First-principles data

At the PBEsol level, TaN in P-62m, hexagonal shows a density of states within about 0.4 eV of the Fermi energy of 0.113 states/eV per atom.
According to r2SCAN+rVV10, a substitutional Pt impurity at the Co site (Pt_{Co}) in Mn2CoGa in F-43m, cubic (substitution level 1/8) has a density of states within about 0.4 eV of the Fermi energy of 0.336 states/eV per atom, a spin polarization near the Fermi level of 18.53 %, a net spin magnetic moment per cell of 65 μB and a maximum site-projected spin moment of 3.763 μB.
At the HISS level, δ-HfN shows a density of states within about 0.4 eV of the Fermi energy of 0.240 states/eV per atom.
According to BLYP, a substitutional Pt impurity at the Si site (Pt_{Si}) in hexagonal Nb5Si3 (16.7% Pt doping) has a density of states within about 0.4 eV of the Fermi energy of 0.707 states/eV per atom.
At the LDA level, Mn2Fe2Co3Ni9 in Pmm2 shows a density of states within about 0.4 eV of the Fermi energy of 1.208 states/eV per atom, a spin polarization near the Fermi level of -10.49 % and a maximum site-projected spin moment of 2.805 μB.
According to PBEsol, a substitutional Re impurity at the Mn site (Re_{Mn}) in MnAu2Al in P4/mmm, tetragonal (substitution level 1/8) (remark: not the ground state) has a density of states within about 0.4 eV of the Fermi energy of 0.581 states/eV per atom, a spin polarization near the Fermi level of -36.21 %, a net spin magnetic moment per cell of 23.9 μB and a maximum site-projected spin moment of 3.647 μB.
At the r2SCAN level, NbCr2Se6 in C2/m shows a density of states within about 0.4 eV of the Fermi energy of 0.367 states/eV per atom, a spin polarization near the Fermi level of 43.64 % and a maximum site-projected spin moment of 2.854 μB.
At the HSE06 level, a neutral Cu-site vacancy (V_{Cu}) in Ni2Cu3Al3 in P-62m, hexagonal (24-atom supercell) shows a density of states within about 0.4 eV of the Fermi energy of 0.261 states/eV per atom.
At the r2SCAN+rVV10 level, a neutral B interstitial in Mn3Fe3Ge2 in P-6m2 (24-atom cell) shows a density of states within about 0.4 eV of the Fermi energy of 0.681 states/eV per atom, a spin polarization near the Fermi level of -30.47 %, a net spin magnetic moment per cell of 51.17 μB and a maximum site-projected spin moment of 3.441 μB.
At the SOGGA level, Cu2SiSe3 in Imm2, orthorhombic shows a density of states within about 0.4 eV of the Fermi energy of 0.143 states/eV per atom.
According to PBEsol+SOC, URhGa in P-62m, hexagonal has a density of states within about 0.4 eV of the Fermi energy of 1.690 states/eV per atom, a maximum site-projected spin moment of 1.324 μB and a maximum on-site orbital magnetic moment (absolute value) of 1.298 μB.
According to r2SCAN+SOC, a substitutional In impurity at the Ag site (In_{Ag}) in Au4Ag in I4/mmm, tetragonal (substitution level 1/5) has a density of states within about 0.4 eV of the Fermi energy of 0.268 states/eV per atom.
According to r2SCAN, a substitutional In impurity at the Co site (In_{Co}) in Co2ZrSi2 in I4/mmm, tetragonal (substitution level 1/10) has a density of states within about 0.4 eV of the Fermi energy of 0.553 states/eV per atom.
At the r2SCAN level, BaCuBiAs in P4/nmm, tetragonal shows a density of states within about 0.4 eV of the Fermi energy of 0.517 states/eV per atom.
According to PBEsol, a neutral native La interstitial (La_{i}) in La2RhBi4 in P-4m2, tetragonal (28-atom supercell) has a density of states within about 0.4 eV of the Fermi energy of 0.586 states/eV per atom.
At the LDA level, Mg6InSn in P4/mmm, tetragonal (remark: doubtful) shows a density of states within about 0.4 eV of the Fermi energy of 0.427 states/eV per atom.
According to r2SCAN+SOC, a substitutional Sr impurity at the Ca site (Sr_{Ca}) in Ca2RhAl3 in R-3m, rhombohedral (substitution level 1/8) has a density of states within about 0.4 eV of the Fermi energy of 0.476 states/eV per atom.
At the r2SCAN+SOC level, La4PdAg3 in Pmm2, orthorhombic shows a density of states within about 0.4 eV of the Fermi energy of 0.925 states/eV per atom.
At the r2SCAN+rVV10 level, a substitutional As impurity at the Pt site (As_{Pt}) in isoferroplatinum (FePt3) (substitution level 1/24) (remark: not the ground state) shows a density of states within about 0.4 eV of the Fermi energy of 0.783 states/eV per atom, a spin polarization near the Fermi level of -45.33 %, a net spin magnetic moment per cell of 37.6 μB and a maximum site-projected spin moment of 3.608 μB.
At the GFN1-xTB (tight binding) level, a substitutional Ga impurity at the Ge site (Ga_{Ge}) (site 4 of 7) in Ge13C in I-4m2, tetragonal (substitution level 1/26) shows a density of states within about 0.4 eV of the Fermi energy of 0.152 states/eV per atom.
At the PBEsol level, Sn6As2Se3S in P-1 shows a density of states within about 0.4 eV of the Fermi energy of 0.416 states/eV per atom.
According to r2SCAN, a neutral Mg-site vacancy (V_{Mg}) (next to 1 Cu, 2 Ir, 5 La and 4 Mg) in Mg4La2IrCu in Amm2, orthorhombic (24-atom supercell) has a density of states within about 0.4 eV of the Fermi energy of 0.616 states/eV per atom.
According to r2SCAN, a substitutional As impurity at the Sn site (As_{Sn}) in LaScNi2Sn2 in P-3m1, trigonal (25% As doping) has a density of states within about 0.4 eV of the Fermi energy of 0.533 states/eV per atom.
According to HSE06, a neutral Co antisite on the Ru site (Co_{Ru}) (next to 3 Co and 9 Ru) in Ru3Co in P-6m2, hexagonal (36-atom supercell) (remark: doubtful: the cells may be in different spin or electronic states, so their differences needn't come from the stated change) has a density of states within about 0.4 eV of the Fermi energy of 0.614 states/eV per atom, a spin polarization near the Fermi level of -4.87 %, a net spin magnetic moment per cell of 22.72 μB and a maximum site-projected spin moment of 2.282 μB.
According to LDA, Ta3Si5C8 in P3m1, trigonal has a density of states within about 0.4 eV of the Fermi energy of 0.317 states/eV per atom.
At the HSE06 level, Nb8CN3 in P-3m1, trigonal shows a density of states within about 0.4 eV of the Fermi energy of 0.345 states/eV per atom.
At the optPBE-vdW level, a substitutional In impurity at the Al site (In_{Al}) (11-fold site) in Ba7Al13 in P-3m1, trigonal (substitution level 1/26) shows a density of states within about 0.4 eV of the Fermi energy of 0.490 states/eV per atom.
According to PBEsol, Sr2TaNbO6 in Fm-3m, cubic has a density of states within about 0.4 eV of the Fermi energy of 0.244 states/eV per atom and a maximum zone-centre vibrational frequency of the computational cell of 788.4 1/cm.
At the r2SCAN-L level, a substitutional Br impurity at the C site (Br_{C}) in CaC2-type YC2 (substitution level 1/16) shows a density of states within about 0.4 eV of the Fermi energy of 0.260 states/eV per atom.
According to r2SCAN, Ni2In2Bi in P3m1 has a density of states within about 0.4 eV of the Fermi energy of 0.484 states/eV per atom.
At the PBEsol level, Pt2Ni2Cu3Ru in I4mm shows a density of states within about 0.4 eV of the Fermi energy of 1.345 states/eV per atom, a spin polarization near the Fermi level of -12.36 %, a Hill-averaged shear modulus GH of 86.99 GPa, a VRH-averaged elastic modulus E of 231.3 GPa, a maximum zone-centre vibrational frequency of the computational cell of 261.7 1/cm and a maximum site-projected spin moment of 0.295 μB.
According to HSE03, Cu substituting for Ru in RuNi3Al4 in Cmmm (1 in 4) has a density of states within about 0.4 eV of the Fermi energy of 0.333 states/eV per atom.